Compound	Symmetry	Case	Method	Remark	Result
Bi2RuLiO6	R3	-	AM05	not the ground state; doubtful: it includes the strain energy of another functional's geometry	enthalpy of formation -1.26 eV atom⁻¹
Mg2GeS4	Fd-3m	-	SevenNet-0 (machine-learned potential)	-	Hill-averaged shear modulus G_H 28.40 GPa; modulus of elasticity (Hill average) 74.93 GPa; C11 97.75 GPa; C12 54.59 GPa; C44 34.14 GPa; Poisson's ratio ν_H in the Hill approximation 0.319
MnPd5As	P4/mmm	spins up-up-down	r²SCAN	doubtful	energy relative to the ferromagnetically initialized state 56.22 meV per Mn atom
MoCo4Pt	F-43m	+3% biaxial strain in the (001) plane, other dimensions held	r²SCAN	doubtful	magnetization M 1.07 μ_B/atom
Sc4PdPt2Ga	R-3m	-0.75% uniaxial strain along [0001]	HISS	-	calculated E_gap 0.00 eV
C18H10Te2	P2_1/c	-	vdW-DF3-opt2	doubtful	CBM effective mass 1.86 m0
Ag4In4Se5S3	P1	-2% biaxial strain in the (001) plane	HSE	-	volume per atom 26.5 Å3/atom
Sn2FeCa	Cmcm	-	GGA-PBEsol	-	volume per atom 23.4 Å3/atom
PdBaS2O	Cmcm	-	r²SCAN	-	enthalpy of formation -1.20 eV atom⁻¹
RhRbCs3O4	Cm	applied [010]–[100] shear of +3.6%	mBEEF	-	magnetization M 0.33 μ_B/atom
Co2Ag3Al3	P4/mmm	-	MACE-MPA-0 (machine-learned potential)	-	volume per atom 14.6 Å3/atom
Pd2CaSrO6	Amm2	-	HSE	-	calculated E_gap 2.23 eV